DFT (r2SCAN) gives the Σ21 (4-21)[11-2] symmetric tilt grain boundary in fluorite CoSi2 (remark: may include another fault beside the boundary; a lower structure may exist; may depend on the cell's size) a radius of the largest interstitial hole, to the nearest nucleus of 2.38 Å. DFT (r2SCAN) predicts that fcc Cu Σ3 (11-1)/(-1-15) [1-10] asymmetric tilt grain boundary (remark: a lower structure may exist) has a radius of the largest interstitial hole, to the nearest nucleus of 1.90 Å. DFT (r2SCAN) predicts that the Σ13 (431)[-111] symmetric tilt grain boundary in CsCl-type IrAl has a radius of the largest interstitial hole, to the nearest nucleus of 2.07 Å. DFT (r2SCAN) predicts that the asymmetric 48.2° grain boundary (5 -7 1)/(-1 -1 1) (Σ15) in fcc Al has a radius of the largest empty sphere, measured to the nearest nucleus of 2.20 Å. DFT (r2SCAN) predicts that the Σ29 (520)[001] symmetric tilt grain boundary in CsCl-type RuAl (remark: a lower structure may exist) has a radius of the largest interstitial hole, to the nearest nucleus of 2.15 Å. DFT (r2SCAN) predicts that the antiphase boundary on (0 0 1) with displacement vector 1/2[1 -1 0] in L12 Al3Sc has a radius of the largest empty sphere, measured to the nearest nucleus of 2.05 Å. DFT (r2SCAN) predicts that the [111] asymmetric tilt GB, 49.1°, (0 1 -1)/(-4 5 -1), in fcc Ir has a radius of the largest empty sphere, measured to the nearest nucleus of 2.20 Å. DFT (r2SCAN) predicts that (10-17)/(10-17) symmetric tilt interface with common [1-210] axis between two grains of hcp Ru has a radius of the largest interstitial hole, to the nearest nucleus of 2.12 Å. DFT (r2SCAN) gives the Σ37 (750)[001] symmetric tilt grain boundary in bcc Mo a radius of the largest interstitial hole, to the nearest nucleus of 2.03 Å. DFT (r2SCAN) gives the (10-12) twin boundary of TaN in its WC-type structure a radius of the largest interstitial hole, to the nearest nucleus of 2.19 Å. DFT (r2SCAN) gives the (11-22)[1-100] symmetric tilt grain boundary in AlB2-type TiB2 a radius of the largest interstitial hole, to the nearest nucleus of 1.80 Å. DFT (r2SCAN) predicts that the Σ99 (7 7 10)[1-10] symmetric tilt grain boundary in bcc W has a radius of the largest interstitial hole, to the nearest nucleus of 2.14 Å. DFT (r2SCAN) predicts that the (332)[1-10] symmetric tilt grain boundary in θ-CuAl2 has a radius of the largest interstitial hole, to the nearest nucleus of 2.18 Å. DFT (r2SCAN) gives the Σ51 (1 1 10)[1-10] symmetric tilt grain boundary in bcc Ta a radius of the largest interstitial hole, to the nearest nucleus of 2.06 Å. DFT (r2SCAN) predicts that the asymmetric 35.4° grain boundary (1 -4 1)/(-11 -4 5) (Σ27) in CsCl-type NiAl has a radius of the largest empty sphere, measured to the nearest nucleus of 2.04 Å. DFT (r2SCAN) predicts that (11-26)/(11-26) symmetric tilt interface with common [1-100] axis between two grains of hcp Zr (remark: r2SCAN puts another bulk phase lower; a lower structure may exist; may depend on the cell's size) has a radius of the largest interstitial hole, to the nearest nucleus of 2.38 Å. DFT (r2SCAN) predicts that an asymmetric grain boundary in MnP-type NiSi with boundary planes (-3 1 7) and (0 0 -1) and a misorientation angle of 59° (remark: a lower structure may exist) has a radius of the largest empty sphere, measured to the nearest nucleus of 2.19 Å. DFT (r2SCAN) predicts that the Σ41 (540)[001] symmetric tilt grain boundary in fcc Au (remark: may depend on the cell's size) has a radius of the largest interstitial hole, to the nearest nucleus of 2.29 Å. DFT (r2SCAN) predicts that the (-101) TB in β-Ga2O3 has a radius of the largest interstitial hole, to the nearest nucleus of 2.20 Å. DFT (r2SCAN) predicts that the (20-23)[1-210] symmetric tilt grain boundary in hcp Ti (remark: r2SCAN puts another bulk phase lower) has a radius of the largest interstitial hole, to the nearest nucleus of 2.07 Å. DFT (r2SCAN) gives the Σ3 (33-1)/(1 1 13)[1-10] asymmetric tilt grain boundary in diamond-cubic Si a radius of the largest interstitial hole, to the nearest nucleus of 2.60 Å. DFT (r2SCAN) predicts that the fcc Rh Σ5 (740)/(810)[001] ATGB has a radius of the largest interstitial hole, to the nearest nucleus of 2.19 Å. DFT (r2SCAN) predicts that the Σ67 (337)[1-10] symmetric tilt grain boundary in rock-salt TaC has a radius of the largest interstitial hole, to the nearest nucleus of 2.20 Å. DFT (r2SCAN) predicts that the Σ83 (119)[1-10] symmetric tilt grain boundary in diamond-cubic Ge (remark: a lower structure may exist; may depend on the cell's size) has a radius of the largest interstitial hole, to the nearest nucleus of 3.11 Å. DFT (r2SCAN) gives the (120) TB in monoclinic ZrO2 a radius of the largest interstitial hole, to the nearest nucleus of 2.16 Å. DFT (r2SCAN) gives the antiphase boundary on (1 0 0) with displacement vector 1/3[0 0 1] in C11b MoSi2 a radius of the largest empty sphere, measured to the nearest nucleus of 1.84 Å. DFT (r2SCAN) gives (10-11)/(10-11) symmetric tilt interface with common [1-210] axis between two grains of hcp Os a radius of the largest interstitial hole, to the nearest nucleus of 1.92 Å. DFT (r2SCAN) predicts that the bcc iron Σ17(334)[1-10] symmetrical tilt grain boundary (remark: r2SCAN probably overstates its magnetism) has a radius of the largest interstitial hole, to the nearest nucleus of 1.94 Å. DFT (r2SCAN) predicts that the asymmetric (-1 1 -5)/(2 -1 4) grain boundary of C54 TiSi2 with 31° misorientation (a < b < c setting) has a radius of the largest empty sphere, measured to the nearest nucleus of 2.13 Å. DFT (r2SCAN) predicts that the Σ67 (337)[1-10] symmetric tilt grain boundary in rock-salt TiC has a radius of the largest interstitial hole, to the nearest nucleus of 1.98 Å. DFT (r2SCAN) predicts that the (41-53) twin plane in WC-type WC has a radius of the largest interstitial hole, to the nearest nucleus of 2.00 Å. DFT (r2SCAN) gives the (22-41)[1-100] symmetric tilt grain boundary in hcp Hf (remark: may depend on the cell's size) a radius of the largest interstitial hole, to the nearest nucleus of 2.33 Å.